Calculated properties

| Formula | System | Method | Remark | Ionisation energy on the higher-vacuum-level side [eV] | E_vac − E_VBM at the surface with the lower E_vac [eV] | Electron affinity of the surface with the higher vacuum level [eV] | Electron affinity relative to the lower of the film's two vacuum levels [eV] | Computed energy band gap (counting any surface states) [eV] |
|---|---|---|---|---|---|---|---|---|
| a free-standing (001) film of 6 cation layers cut from antipolar orthorhombic (Pbca) ZrO2 | indexed on a 10.1 × 5.3 × 5.1 Å cell, bare, doped with 2 N for O and 1 O vacancy per 53 Å² cell, dopants in the middle layers | r²SCAN+rVV10 | not checked against measurements; the doped film is only metastable; the k-mesh can miss a band edge | 6.59 | 5.83 | 3.34 | 2.58 | 3.25 |